Within r2SCAN, hydrogen interstitial (H_i) in a-In-Si-Zn-O with In:Si:Zn = 3:1:2 (simulation cell of 145 atoms, sample ID 1, Fermi level at the conduction band bottom, energies vs. ½H2) (remark: a learned potential made the glass; not checked against measurements) is found to have a formation energy of the most favorable site in the +1 charge state of -1.26 eV and an E_form at the most stable site (q = -1, hydride only for q = -1) of 1.05 eV.
hydrogen interstitial defect in a-In-Si-O, In/Si = 14/1 (simulation cell of 152 atoms, sample ID 2, Fermi level at the conduction band bottom, energies vs. ½H2) was studied in HSE06 (remark: a learned potential made the glass; not checked against measurements; includes a lasting rearrangement of the glass), where its energy of formation at the most favourable site as a hydroxyl group with two neighbouring trapped electrons (charge -1) equals 0.18 eV.
hydrogen interstitial defect in a-In-W-O, In/W = 14/1 (simulation cell of 156 atoms, sample ID 3, Fermi level at the conduction band bottom, energies vs. ½H2) was studied in r2SCAN (remark: a learned potential made the glass; not checked against measurements), where its formation energy of the most favorable site in the +1 charge state equals -1.64 eV and its E_form at the most stable site (q = -1, hydride only for q = -1) equals 1.13 eV.
Within HISS, hydrogen interstitial (H_i) in a-In-Ga-Sn-O with In:Ga:Sn = 4:1:1 (simulation cell of 155 atoms, sample ID 4, Fermi level at the conduction band bottom, energies vs. ½H2) (remark: a learned potential made the glass; not checked against measurements; includes a lasting rearrangement of the glass) is found to have an energy of formation at the most favourable site as a hydroxyl group with two neighbouring trapped electrons (charge -1) of 0.22 eV.
Within DD-PBE0, interstitial H in amorphous In-W oxide (In:W = 5:1) (165-atom sample no. 4, Fermi level at the conduction band minimum, against ½H2) (remark: a learned potential made the glass; not checked against measurements) is found to have a formation energy of the most favorable site in the +1 charge state of -0.67 eV and an E_form at the most stable site (q = -1, hydride only for q = -1) of 0.15 eV.
Within HSE06 (relaxed in HSE06), interstitial H in amorphous In-Ge oxide (In:Ge = 5:1) (155-atom sample no. 2, Fermi level at the conduction band minimum, against ½H2) (remark: a learned potential made the glass; not checked against measurements; corrected for the glass's own relaxation) is found to have a formation energy of the most favorable site in the +1 charge state of -1.84 eV.
hydrogen interstitial (H_i) in a-In-Sn-Zn-O with In:Sn:Zn = 1:1:1 (simulation cell of 150 atoms, sample ID 6, Fermi level at the conduction band bottom, energies vs. ½H2) was studied in DD-PBE0 (remark: a learned potential made the glass; not checked against measurements), where its formation energy of the most favorable site in the +1 charge state equals -1.11 eV, its E_form at the most stable site (q = -1, hydride only for q = -1) equals 0.98 eV and its energy of formation at the most favourable site as a hydroxyl group with two neighbouring trapped electrons (charge -1) equals -0.01 eV.
Within HISS, an O vacancy in amorphous Ga-Zn oxide (Ga:Zn = 1:1) (162-atom sample no. 5, Fermi level at the conduction band minimum, against ½O2) (remark: a learned potential made the glass; not checked against measurements) is found to have a formation energy of the most favorable site in the +2 charge state of 4.29 eV.
V_O in amorphous In-Ga-Zn-O (In:Ga:Zn = 1:1:2 at. ratio) (simulation cell of 162 atoms, sample ID 6, Fermi level at the conduction band bottom, energies vs. ½O2) was studied in HISS (remark: a learned potential made the glass; not checked against measurements), where its formation energy of the most favorable site in the +2 charge state equals 3.37 eV.
oxygen vacancy (V_O) in amorphous indium zinc oxide with In:Zn = 1:2 (simulation cell of 156 atoms, sample ID 5, Fermi level at the conduction band bottom, energies vs. ½O2) was studied in HSE06 (remark: a learned potential made the glass; not checked against measurements), where its formation energy of the most favorable site in the +2 charge state equals 1.51 eV.
hydrogen interstitial (H_i) in a-In-Ga-Zn-O with In:Ga:Zn = 3:1:2 (simulation cell of 168 atoms, sample ID 6, Fermi level at the conduction band bottom, energies vs. ½H2) was studied in HISS (remark: a learned potential made the glass; not checked against measurements), where its formation energy of the most favorable site in the +1 charge state equals -0.86 eV.
Within HSE06, H_i in a-SnO2 (simulation cell of 156 atoms, sample ID 2, Fermi level at the conduction band bottom, energies vs. ½H2) (remark: a learned potential made the glass; not checked against measurements) is found to have a formation energy of the most favorable site in the +1 charge state of -1.97 eV and an E_form at the most stable site (q = -1, hydride only for q = -1) of 0.67 eV.
hydrogen interstitial defect in a-In-Zn-O, In/Zn = 1/1 (simulation cell of 162 atoms, sample ID 5, Fermi level at the conduction band bottom, energies vs. ½H2) was studied in DD-PBE0 (remark: a learned potential made the glass; not checked against measurements; includes a lasting rearrangement of the glass), where its energy of formation at the most favourable site as a hydroxyl group with two neighbouring trapped electrons (charge -1) equals 0.02 eV.
Within DD-PBE0, interstitial H in amorphous Ga-Zn oxide (Ga:Zn = 1:2) (156-atom sample no. 1, Fermi level at the conduction band minimum, against ½H2) (remark: a learned potential made the glass; not checked against measurements) is found to have a formation energy of the most favorable site in the +1 charge state of 0.05 eV.
hydrogen interstitial (H_i) in a-In-Sn-Zn-O with In:Sn:Zn = 4:1:1 (simulation cell of 150 atoms, sample ID 1, Fermi level at the conduction band bottom, energies vs. ½H2) was studied in r2SCAN (remark: a learned potential made the glass; not checked against measurements; the trap may ionise in a larger cell; includes a lasting rearrangement of the glass), where its energy of formation at the most favourable site as a hydroxyl group with two neighbouring trapped electrons (charge -1) equals 0.43 eV.
interstitial H in amorphous In2O3 (in cells of 150 atoms) (simulation cell of 150 atoms, sample ID 4, Fermi level at the conduction band bottom, energies vs. ½H2) was studied in r2SCAN (remark: a learned potential made the glass; not checked against measurements; the trap may ionise in a larger cell; includes a lasting rearrangement of the glass), where its energy of formation at the most favourable site as a hydroxyl group with two neighbouring trapped electrons (charge -1) equals 0.58 eV.